According to DFT-r2SCAN, an H atom (of a hydroxyl; nearest O at 0.972 and 2.49 Å; its O has Zn at 2.09 Å (which has 5 O), In at 2.18 Å (6 O), Zn at 2.28 Å (4 O)) at interstitial H (charge -1; as a hydroxyl; nearest metals Zn at 2.6 Å, Zn at 2.7 Å, In at 2.7 Å, Ga at 3.1 Å and Ga at 3.3 Å) in amorphous InGaZnO4 (remark: such values missed their lab check, which had only other elements; a learned potential made the glass; metals trap two of the electrons, and in HSE06 such forms are almost never as stable as charge +1; includes a lasting rearrangement of the glass) has a quadrupolar coupling C_Q(²H) of 0.284 MHz and an EFG tensor asymmetry of 0.03.